DFT results

With r2SCAN, we obtain for Pt$_\text{Pd}$ (5-fold site) in TiPd$_3$La$_2$Ge$_4$ in C222 (substituted fraction x = 1/9) a lattice constant a of 6.073 Å, a lattice constant b of 6.074 Å, a lattice constant c of 10.73 Å, a mean distance from the doped site to its 5 nearest neighbours of 2.534 Å and a change in volume per atom of 0.028 %.
Calculations on Sc2SbAsS6 in Pm with HSE06+D3(BJ) yield a bulk modulus of 44 GPa.
With r2SCAN, we obtain for the (010) surface plane of Bi$_2$NbCaO$_8$ in Cmmm (3.6 Å thick film) a work function of 5.55 eV.
With r2SCAN, we obtain for Cl$_\text{O}$ (next to 1 Ca, 1 Te and 1 Zr) in Zr$_2$CaTeO$_8$ in Cmmm (substituted fraction x = 1/16) a lattice constant a of 6.884 Å, a lattice constant b of 6.940 Å, a lattice constant c of 6.758 Å, a mean distance from the doped site to its 3 nearest neighbours of 2.641 Å and a change in volume per atom of 4.719 %.
Calculations on Ir$_\text{In}$ in B1 InP (12.5% Ir substitution) with HSE06 yield a density of states within about 0.4 eV of the Fermi level of 0.447 states/eV per atom.
With GFN1-xTB (tight binding), we obtain for GaAl$_3$NPAs$_2$ in Cm a volume of 19.0 Å³/atom.
With PBEsol, we obtain for a neutral C vacancy (site 2 of 5) in TaMo2Si2C5 in P3m1 (40-atom cell, from the pure elements) a formation energy of 0.35 eV.
Calculations on a two-dimensional (2D) nanosheet of GaCrSe$_3$ in P2$_1$/m (2-layer stack) with HSE06 yield an ionization energy of 5.95 eV.
With r2SCAN, we obtain for the (10$\bar{1}$0) surface plane of Ga$_2$Ni$_3$Mn in P$\bar{3}$m1 (14.0 Å thick film) a work function of 4.69 eV.
Calculations on MnAu2Sn6 in Immm with r2SCAN yield a volume of 24.5 Å³/atom.
Calculations on Au$_\text{Sn}$[0] (site 2 of 5) in Sn$_5$Cu$_3$Au$_3$Pd in Cm (simulation box of 36 atoms) with HSE12s yield a density of states within about 0.4 eV of the Fermi level of 0.335 states/eV per atom.
With rMS-RPBEl, we obtain for the (100) surface plane of Ga$_2$SbS$_4$ in I4/m (14.4 Å thick film) a calculated band gap of 0.00 eV.
Calculations on W$_\text{Ag}$ in B11 AgTi in P4/nmm (substituted fraction x = 1/16) with HSE06 yield a density of states within about 0.4 eV of the Fermi level of 0.385 states/eV per atom.
With r2SCAN, we obtain for C$_\text{i}$[0] in ZnTi$_4$N$_2$ in Cmcm (simulation box of 42 atoms) a largest shift of a host atom of 0.386 Å.
Calculations on the (100) surface plane of NbTiGe$_2$Si$_2$ in C2 (4.3 Å thick film) with r2SCAN yield a surface energy of 1.45 J/m2.
With HSE06, we obtain for the (11$\bar{2}$0) surface plane of CdMgSeTe in R3m (4.4 Å thick film) a surface energy of 0.26 J/m2.
With r2SCAN, we obtain for Au$_\text{Ag}$ (next to 11 Ag and 1 Al) in AlAg$_6$ in C2/m (substituted fraction x = 1/24) a substitution energy of -0.28 eV.
Calculations on Nb$_\text{W}$ (next to 3 Ge and 7 Si) in W$_3$GeSi$_5$ in Fmm2 (16.7% Nb substitution) with MS-B86bl yield a density of states within about 0.4 eV of the Fermi level of 0.214 states/eV per atom.
Calculations on V$_\text{Co}$[0] (next to 10 Co and 2 Ni) in NiCo$_5$ in P$\bar{6}$2m (simulation box of 36 atoms) with PBEsol yield a mean outward shift of the defect site's first shell of neighbours of -0.020 Å and a largest shift of a host atom of 0.036 Å.
Calculations on ZrScMg in I4mm with PBEsol yield a lowest optical phonon at the zone centre (negative if imaginary) of 181.3 cm⁻¹.
With HSE06, we obtain for PbLi$_2$F$_6$ in R3 a lattice constant a of 5.328 Å and a lattice constant c of 14.05 Å.
Calculations on In substituting for Zn in MnZnTi2O6 in R3 (1 in 4) with r2SCAN+rVV10 (remark: doubtful: the run may have ended in a false, metastable or unconverged electronic or spin state) yield a net spin moment of the cell of 21 μB.
With PBEsol, we obtain for P substituting for S (site 3 of 3) in Cu2ZnSnS4 in Pmn21 (1 in 16) a calculated gap between filled and empty levels of 0.000 eV.
With HSE06+BSE, we obtain for the (100) surface of HgP2 in Pna21 (4.9 Å film) a binding energy of the lowest direct exciton of 0.658 eV and an energy of the lowest bright exciton of 1.442 eV.